DFT results

With r2SCAN, we obtain for a Si vacancy with added 3 H near the interface of pseudomorphic Si0.75Ge0.25 on Si(001) (depth in Si0.75Ge0.25 = 3.4 Å, relative to interface 1) (remark: one site in one model; this method missed its lab check) a Si–H separation at charge state 0 of 1.476 angstrom, a harmonic ν(Si-H) at charge state 0 of 2246 cm-1, an anharmonic Si-H stretch vibration wavenumber, q = 0 of 2167 cm-1, a harmonic Si-D stretch wavenumber at charge state 0 of 1616 cm-1 and an anharmonic fundamental Si–²H stretch wavenumber, charge state 0 of 1575 cm-1.
Calculations on Si(i) in Bi3SbTe6 (space group No. 166) (atomically ordered alloy) with HSE06 + a hydrogenic model with r2SCAN's band mass (remark: a lower state may be missing; spin-orbit coupling matters here, and is left out; this method missed its lab check) yield a (2+/+) defect level above the top of the valence band of 0.72 eV, a (2+/+) defect level below the bottom of the conduction band of 0.00 eV, a (+/0) defect level above the top of the valence band of 0.72 eV and a (+/0) defect level below the bottom of the conduction band of 0.00 eV.
With RPBE, we obtain for an ordered substitutional alloy with Sc occupying 1/6 of the Ga sites in gallium nitride (GaN) (space group No. 186) (hexagonal wurtzite, P31m-symmetric Ga5ScN6 cell with no net charge, shear deformation in the (10-10)[-12-10] system, otherwise stress-free) a τ_true(γ = 21%) of 12.9 GPa, a τ_true(γ = 24.5%) of 13.6 GPa, a τ_true(γ = 28%) of 13.7 GPa and a τ_true(γ = 31.5%) of 13.2 GPa.
Calculations on a single W adatom on Rh(111) under 1.5% of biaxial tension with transition-state theory on r2SCAN+rVV10 with PBEsol's prefactor (remark: not checked against measurements; the slab's magnetism may be an artefact) yield a site-to-site jump frequency per path along the easiest direction at 25 °C of 30000 s⁻¹, a site-to-site jump frequency per path along the easiest direction at 100 °C of 1.2e+06 s⁻¹, a site-to-site jump frequency per path along the easiest direction at 250 °C of 8e+07 s⁻¹ and a site-to-site jump frequency per path along the easiest direction at 400 °C of 8.2e+08 s⁻¹.
Calculations on a Ga atom (neighbours O at 1.83, 1.86 and 1.91 Å; H at 1.53 Å; nearest metal In at 3.01 Å; 1.53 Å from the defect) at an O vacancy holding two H (charge 0; as two H on metals; the missing O was bonded to 2 In and 2 Ga; nearest metals In at 1.9 Å, Ga at 2.1 Å, In at 2.1 Å, Ga at 2.9 Å and Ga at 3.4 Å) in a-In-Ga-O (cation ratio In:Ga = 2:1) with HSE06 ΔSCF on r2SCAN geometries (remark: not checked against measurements; a learned potential made the glass; includes a lasting rearrangement of the glass) yield a XPS chemical shift ΔEb of the Ga 2p level relative to its mean in the defect-free film of -0.42 eV.
Calculations on an O atom (bonded to 2 In, 1 Ga and 1 Zn; 3.46 Å from the defect) at an O vacancy holding two H (charge 0; as two H on metals; the missing O was bonded to 3 In and 1 Zn; nearest metals In at 2.0 Å, Zn at 2.1 Å, In at 2.2 Å, In at 2.3 Å and Zn at 3.6 Å) in amorphous 2:1:2 indium-gallium-zinc oxide with HSE06 on r2SCAN geometries (remark: such values missed their lab check; a learned potential made the glass) yield a ¹⁷O quadrupole coupling constant (C_Q) of -2.27 MHz.
With r2SCAN+rVV10 on rev-vdW-DF2 geometries, we obtain for an ordered monolayer of the phosphonic acid C4H11O3P (R-PO(OH)2 → RPO3H* + H*, R = butyl, H* on a surface anion) on bare tetragonal SrTiO3(001), TiO2-ended (remark: this kind of calculation missed its lab check; at one density or more, a proton has passed between the heads, so the equation gives their average form) an optimal packing density among 2.2, 3.3 and 4.95 (lowest energy per molecule) of 3.30 molecules/nm².
With ωB97X-D3(BJ), we obtain for the protonolysis reaction Sn(OH)3Cl(g) + H2O(g) → Sn(OH)4(g) + HCl(g) a ΔS_rxn at 298 K and 1 bar of -17.6 J/(mol K) and a change in zero-point energy on reaction of -6.1 kJ mol⁻¹.
With PBE0-D3(BJ)/SMD//B3LYP-D4 with no outer waters and a literature proton hydration energy, we obtain for the acid ionization [Cr(C6H5O7)(H2O)3](aq) ⇌ H⁺(aq) + [Cr(C6H5O7)(OH)(H2O)2]⁻(aq) (ligand, in any protonation state: citrate) (remark: the same calculation in ωB97M-V/SMD missed its lab check; the method's mean absolute error on like measurements is 4.1 log units) a pKa (25 °C) of 7.4.
Calculations on the reaction Mo(CH2CHCH2)Cp(CO)2* → Mo(CH2CCH2)Cp(CO)2* + H* on Mo(321) precovered with 10.8 H per nm² (slab area 1.67 × 10⁻¹⁴ cm² per cell) with r2SCAN+rVV10//rev-vdW-DF2 (remark: the same calculation in rev-vdW-DF2 missed its lab check on clean surfaces' barriers; the barrier may be too low, as DFT didn't follow the whole path; the clean surface was searched harder than the layer) yield a transition-state destabilisation relative to the clean surface, both energies referenced to the gas (positive = less stable) of 2.23 eV.
Calculations on the aqueous cleavage of the Si-Ge bond of SiF3-Ge(SiH3)3 (a cluster model of SiGe) by F⁻ (3 further explicit waters, etchant at 1 mol/L, associative path) with ωB97M-V/SMD//B3LYP-D4 (remark: this method missed its lab check; the change with temperature is unreliable; rough, as its top isn't a saddle; ωB97M-V's barriers for Ge and SiGe are far above those from measured etch rates) yield a Gibbs free energy barrier at 80 °C (largest rise from the reactants or any preceding minimum) of 36.7 kJ mol⁻¹ and a log10 of the per-bond transition state theory rate in s⁻¹ at 80 °C in 1 M etchant of 7.4.
Calculations on the reaction Ga(C2H5)3(g) → Ga(C2H5)2* + C2H5* (dissociative adsorption; the two halves go to the two atoms of one dimer) at whichever two nearby dimer atoms give the lowest path (bare Ge and bare Ge) on clean Ge(001)-2×1 (2.56 nm² cell) with RPBE//r2SCAN+rVV10 (remark: not checked against measurements) yield an adsorption energy of the reactant before it reacts (negative values mean binding) of 0.12 eV, a product energy referenced to the separated reactants of -1.03 eV and an energy of the product at the best site found, relative to the separated reactants of -0.82 eV.
Calculations on N on O's site with added H near the interface of amorphous Al2O3 on β-Ga2O3(-201) (3.3 Å on the β-Ga2O3 side of interface 1) with TASK (remark: one site in one model; the passivant doesn't stay bonded at the defect; the same calculation in HSE06 missed its lab check) yield a (+3/+2) charge transition level above the VBM of β-Ga2O3 of 0.34 eV and a (+3/0) charge transition level above the VBM of β-Ga2O3 of 0.27 eV.
Calculations on B on Si's site next to interstitial K in α-quartz SiO2 (space group P3221) (charge +1, spin 1/2, about C1 symmetry, nucleus: Si with 4 O at 1.59 to 1.65 Å, 1.65 Å from the atom with the most spin) with PBEsol on HSE06 geometries yield a Voronoi spin population of the atom of -0.008 electrons.
With ωB97M-V/SMD//B3LYP-D4 with no outer waters, we obtain for the aqueous conversion of [NiBr2(H2O)4] (octahedral, triplet) to [NiBr2(H2O)3] (square pyramidal, triplet) (balanced by liquid water) (remark: not checked against measurements) a change in standard Gibbs free energy at 25 °C of 18.4 kJ mol⁻¹.
With HSE06 on r2SCAN geometries, we obtain for a Ga atom (bonded to 4 O; 3.40 Å from the defect) at interstitial H (charge +1; as a hydroxyl; nearest metals Ga at 2.5 Å, Ga at 2.5 Å, Ga at 2.8 Å, Ga at 2.9 Å and Ga at 3.2 Å) in amorphous form of Ga2O3 (remark: such values missed their lab check; a learned potential made the glass; includes a lasting rearrangement of the glass) a ⁷¹Ga quadrupolar coupling constant C_Q of -17.9 MHz.
Calculations on Si2Cl6 adsorbed on bare Si0.5Ge0.5(100), with buckled dimers (p(2×2)) (coverage 0.82 per nm², intact) with r2SCAN+rVV10 (remark: one random arrangement of the alloy; at best metastable, as a reacted form is lower in r2SCAN+rVV10) yield an adsorption-induced deformation energy of the surface of 0.45 eV, a deformation energy of the adsorbate of 3.12 eV, an adsorbate-slab interaction energy, excluding deformation energies of -4.30 eV and an E_ads,nl (nonlocal dispersion part of the adsorption energy) of -0.59 eV.
Calculations on W on In's site next to a vacancy of Ga in InGaZnO4 (space group P2/m) (with its cations ordered, on the In site with 6 O neighbours at a mean 2.19 Å, net spin 2 μB at charge +2 and 1 μB at charge +1) with HSE06 (remark: from an extrapolated curve; such barriers missed their lab check, and real ones can be far lower) yield a classical electron-capture energy barrier from the crossing of the configuration-coordinate curves, initial charge +2 of 0.35 eV.
With HSE06, we obtain for a Si dangling bond (backed by three C) with added O near the interface of nitrided SiO2 on the polar faces of 4H-SiC (0.7 Å into 4H-SiC from interface 1, Si face (0001) of 4H-SiC against nitrided SiO2) (remark: one site in one model; the site was built around H, so may be tight; a lower structure may be missing; not checked against measurements) an energy released on binding a free O atom, with the defect in charge state 0 both before and after of 4.74 eV.
Calculations on V on Si's site at the 90° Shockley partial in Si (space group Fd-3m) (Burgers vector 1/6⟨112⟩, line along ⟨110⟩, glide plane (111), core structure: glide set, with the single-period reconstruction, one defect per 15.4 Å of line) with HSE06 on r2SCAN geometries (remark: the same calculation in r2SCAN missed its lab check; the clean core has a lower form, which was corrected for) yield an Eb to the dislocation (Eb > 0 attractive), EF at midgap, q_core = 0, q_bulk = -1 of 1.14 eV, a defect–dislocation binding energy for q = 0, positive for attraction of 1.49 eV and a defect–dislocation binding energy for q = -1, positive for attraction of 1.13 eV.
Calculations on an isolated W adatom at the A-type step (square microfacet) of Mg(0001) with transition-state theory on RPBE with r2SCAN+rVV10's prefactor (remark: the same calculation in r2SCAN+rVV10 missed its lab check on barriers; the adatom is metastable, as it's lower once it enters or rearranges the surface) yield a hopping rate per path along the step edge, at its foot, at 25 °C of 63000 s⁻¹, a hopping rate per path along the step edge, at its foot, at 100 °C of 2e+06 s⁻¹, a hopping rate per path along the step edge, at its foot, at 250 °C of 1.1e+08 s⁻¹ and a hopping rate per path along the step edge, at its foot, at 400 °C of 9.6e+08 s⁻¹.
With PW6B95-D3(BJ)//ωB97X-D3(BJ), we obtain for the gas-phase reaction Hf(MeCp)2(CH3)2 + cyclo[NHSiH2NHSiH2] → Hf(NHSiH2NHSiH2CH3)(MeCp)2(CH3) (second reactant: a molecular model of a silazane ring of two Si; surface modeled: silicon nitride) (remark: not checked against measurements; a structure keeps a stray imaginary mode) an enthalpy barrier at 298 K with respect to the free reactants on the singlet potential energy surface of 29.5 kJ mol⁻¹.
With HSE06 on r2SCAN geometries, we obtain for a Ga atom (bonded to 5 O; 3.39 Å from the defect) at an O vacancy holding one H (charge -1; as H on metal; the missing O was bonded to 2 In and 2 Zn; nearest metals Zn at 1.8 Å, In at 1.9 Å, In at 1.9 Å, Zn at 2.5 Å and Zn at 3.1 Å) in amorphous 5:1:6 indium-gallium-zinc oxide (remark: such values missed their lab check; a learned potential made the glass; the structure isn't a minimum in HSE06; metals trap two of the electrons, and in HSE06 such forms are almost never as stable as charge +1) a ⁷¹Ga quadrupolar coupling constant C_Q of -27.3 MHz.
With LAK on r2SCAN geometries, we obtain for an In atom (with a share of the trapped electrons; neighbours O at 2.15, 2.18, 2.22 and 2.24 Å; nearest metal Zn at 2.84 Å; 1.71 Å from the defect) at an O vacancy (charge 0; the missing O was bonded to 1 In, 1 Ga and 2 Zn; nearest metals Zn at 1.7 Å, In at 1.7 Å, Zn at 1.8 Å, Ga at 2.4 Å and Ga at 3.6 Å) in amorphous 1:4:1 indium-gallium-zinc oxide (remark: such values missed their lab check, which had only other elements; a learned potential made the glass) a ¹¹⁵In nuclear quadrupole coupling constant (C_Q) of 154 MHz and a η (EFG) of 0.43.